Calculated properties

GeNbO₈Zr₂ (space group Pmm2, no. 25) by DFT (PBEsol) -> E_f -2.75 eV/atom
WHf4C5 (space group R-3m) by DFT (PBEsol) -> E_f -0.83 eV/atom
FeIn₂MnO₆ (space group R3, no. 146) by revPBE (remark: not the ground state; doubtful: it includes the strain energy of another functional's geometry) -> E_f -1.36 eV/atom
AgSe₂Y (space group P2₁2₁2₁, no. 19) by PET-OMat-S+D3(BJ) (machine-learned potential) -> E_f -1.24 eV/atom
CO₂ (carbon dioxide) (space group I-4m2, no. 119) by MACE-MPA-0 (machine-learned potential) -> E_f -1.06 eV/atom
Al₂InSb₃ (space group P3m1, no. 156) by DFT (PBE) -> E_f -0.16 eV/atom
BiFS₂Sr (space group P4/nmm, no. 129) by r2SCAN+D4 (remark: doubtful: it includes the strain energy of another functional's geometry) -> E_f -2.05 eV/atom
spinel LiS₄Ti₂ by DFT (PBEsol) -> E_f -1.41 eV/atom
Ge₄LiScZn₄ (space group P4mm, no. 99) by DFT (PBE) (remark: doubtful: it includes the strain energy of another functional's geometry) -> E_f -0.10 eV/atom
3R-MoSSe by rVV10 -> E_f -0.78 eV/atom
monoclinic hafnium oxide (space group P2₁/c, no. 14) by revPBE (remark: doubtful: it includes the strain energy of another functional's geometry) -> E_f -3.29 eV/atom; vs experimental value: formation enthalpy = -1144.7 kJ/mol (monoclinic, 298 K)
BeGeCTe (space group R3m) by DFT (PBEsol) (remark: doubtful: it includes the strain energy of another functional's geometry) -> E_f 0.71 eV/atom
CdCoO₂ (space group P-4m2, no. 115) by RPBE (remark: not the ground state) -> E_f -0.69 eV/atom
Ge₉Si (space group R3m, no. 160) by PET-MAD-S 1.6 (machine-learned potential) -> E_f 0.00 eV/atom
Cl₃Cs₂I₃Sr₂ (space group P-4m2, no. 115) by DFT (PBEsol) -> E_f -2.22 eV/atom
Cd₂GaNi₃ (space group P4/mmm, no. 123) by DFT (PBE) -> E_f -0.12 eV/atom
MnNiTiV (space group P4mm, no. 99) by PET-OMat-S (machine-learned potential) -> E_f -0.27 eV/atom
In2GaSb3 (space group Cm) by DFT (PBE) (remark: doubtful: it includes the strain energy of another functional's geometry) -> E_f -0.11 eV/atom
Sr2HfZrO6 (space group I4/m) by DFT (PBE) -> E_f -3.30 eV/atom
wurtzite magnesium oxide (space group P6₃mc, no. 186) by DFT (PBEsol) -> E_f -2.65 eV/atom; vs experimental value: MgO (rock salt, Fm-3m): formation enthalpy = -143.9 kcal/mol
Ge₂HfTi (space group Amm2, no. 38) by MS2 (remark: doubtful: it includes the strain energy of another functional's geometry) -> E_f -0.54 eV/atom
ZnSnN₂ (zinc tin nitride) (space group R3m, no. 160) by DFT (PBE) (remark: doubtful: it includes the strain energy of another functional's geometry) -> E_f 0.17 eV/atom
AlAs₆Ga₄In (space group P3m1, no. 156) by DFT (PBE) -> E_f -0.32 eV/atom
Al₃B₄GaN₈ (space group Pmm2, no. 25) by MACE-MPA-0 (machine-learned potential) (remark: doubtful: it includes the strain energy of another functional's geometry) -> E_f -0.64 eV/atom
Pt2CoNi (space group P2/m) by DFT (PBE) (remark: doubtful: it includes the strain energy of another functional's geometry) -> E_f -0.01 eV/atom
TiTaPt2Si4 (space group P2/m) by vdW-DF-cx (remark: doubtful: it includes the strain energy of another functional's geometry) -> E_f -0.55 eV/atom
Cu₂NiRh₂ (space group Immm, no. 71) by DFT (PBEsol) -> E_f 0.07 eV/atom
Lu₃Sc₅Te (space group P-62m, no. 189) by r2SCAN+SOC (remark: doubtful: it includes the strain energy of another functional's geometry) -> E_f -0.33 eV/atom
Al2SeS (space group P-6m2) by r2SCAN+rVV10 -> E_f -0.93 eV/atom
Ga₃InO₆ (space group R32, no. 155) by DFT (PBE) (remark: doubtful: it includes the strain energy of another functional's geometry) -> E_f -1.68 eV/atom
GaAl2As3 (space group Cc) by DFT (r2SCAN) (remark: doubtful: it includes the strain energy of another functional's geometry) -> E_f -0.57 eV/atom
HfZrTi2O8 (space group C222) by DFT (r2SCAN) (remark: doubtful: it includes the strain energy of another functional's geometry) -> E_f -3.57 eV/atom